{"compound": "amorphous HfO₂ with 6.7 OH/nm²", "system": "reaction O-H* + HfCp(NMe2)3 → O-Hf(C5H5)(NMe2)2* + HNMe2 (HfCp(NMe2)3 = (cyclopentadienyl)tris(dimethylamido)hafnium) at a full inhibitor layer of 3-hexyne (bound by hexyne + H* → C6H11*; 2.5 per nm²), 1.19 nm² slab cell, gas phase at 10 Pa", "method": "transition-state theory on rev-vdW-DF2//r²SCAN+rVV10", "remark": "not checked against measurements; a surface atom is drawn up, over an unknown barrier; an unconfirmed saddle; one patch of a glass that a learned potential made; with estimated vibrations", "Arrhenius activation energy of the reaction from the adsorbed state (250 °C) [eV]": 2.17, "log10 of the rate constant of the reaction from the adsorbed state in s⁻¹ (250 °C)": -12.8, "log10 of the reverse rate constant in s⁻¹ (250 °C)": 7.3, "log10 of the reaction probability per collision (250 °C)": -26.3}
{"compound": "4H-silicon carbide", "system": "Zn substituting for Si, 4H crystal, h site of the Si sublattice, uncharged defect, spin 2S = 2", "method": "r²SCAN", "remark": "rough, as its electronic state depends on the k-points", "on-site force constant of Zn (softest direction) [eV/Å²]": 8.1, "on-site force constant of Zn (intermediate direction) [eV/Å²]": 9.4, "on-site force constant of Zn (stiffest direction) [eV/Å²]": 12.7}
{"compound": "aqueous Ga(OH)₂(H₂O)-SbH₂ + HBr reaction (Ga–Sb cleavage, GaSb cluster model)", "system": "adduct-free direct pathway, 1 M etchant as a preformed complex, 3 added explicit waters", "method": "ωB97M-V/C-PCM//B3LYP-D4", "remark": "this method missed its lab check; a lower path may exist; the metal has fewer neighbors than in many solids, so may react far more easily than its film; the metal may hold too few waters; ωB97M-V's barriers on metals are below measured ones", "Gibbs energy barrier at 25 °C (largest rise from the reactants or any minimum reached first) [kJ/mol]": 105.1, "log10 of the Eyring rate per bond in s⁻¹ (25 °C, 1 mol/L of preassociated etchant)": -5.6}
{"compound": "β-gallium(III) oxide", "system": "Li substituting for Ga, tet. Ga site, q = -2, defect conc. 1E20 cm-3, carrier-phonon scattering omitted, cell edges b < c < a", "method": "HSE06 (partly with r²SCAN force constants) + T-matrix and Boltzmann transport", "remark": "the same calculation in r2SCAN missed its lab check on dopants that give free carriers; the defect's scattering is probably a little low; the change in the bonds probably reaches beyond the atoms calculated", "lattice thermal conductivity at 300 K (along a) [W/(m K)]": 11.2, "lattice thermal conductivity at 300 K (along b) [W/(m K)]": 17.2, "lattice thermal conductivity at 300 K (perpendicular to a and b) [W/(m K)]": 14.8}
{"compound": "gaseous tricarbonyl(1,3-cyclohexadiene)ruthenium (Ru(chd)(CO)3)", "system": "O atom (bonded to C; one of 3 alike), free molecule", "method": "PBEsol ΔSCF on r²SCAN+rVV10 geometries", "remark": "its lab check passed, but lacked some of these elements", "core-level O 1s binding energy (from the vacuum level, calibrated to one measured line) [eV]": 539.19, "core-level O 1s binding-energy shift (relative to O bonded to 2 H in gaseous H2O) [eV]": -0.71}
{"compound": "epitaxial Al strained to the in-plane lattice of Pt(110)", "method": "PBEsol", "remark": "the same calculation in r2SCAN+rVV10 missed its lab check on wetting; includes a change of the substrate itself", "energy per atom to add monolayer 1 from the unstrained bulk metal (negative if it wets) [eV]": -2.46, "energy per atom to add monolayer 2 from the unstrained bulk metal [eV]": 0.07, "change in surface energy from the first monolayer, against the bulk metal [J/m²]": -3.63, "binding energy per atom of the first monolayer against free atoms (positive if bound) [eV]": 6.27, "energy per atom to bury the first monolayer under the substrate's top layer [eV]": 0.12}
{"compound": "wurtzite aluminum nitride", "system": "Sc substituting for Al, neutral defects at 1e20 cm⁻³", "method": "r²SCAN + T-matrix and Boltzmann transport", "remark": "this method missed its lab check", "mean phonon-defect scattering rate (2 THz) [ns⁻¹]": 0.37, "mean phonon-defect scattering rate (3 THz) [ns⁻¹]": 2.6, "mean phonon-defect scattering rate (4 THz) [ns⁻¹]": 15, "mean phonon-defect scattering rate (6 THz) [ns⁻¹]": 160, "mean phonon-defect scattering rate (8 THz) [ns⁻¹]": 68, "mean phonon-defect scattering rate (12 THz) [ns⁻¹]": 34}
{"compound": "CF₃COOH on clean Rh(111)", "system": "molecularly adsorbed at 1.01 per nm²", "method": "vdW-DF2", "remark": "the same calculation in r2SCAN+rVV10 missed its lab check", "adsorption energy (negative if bound) [eV]": -0.25}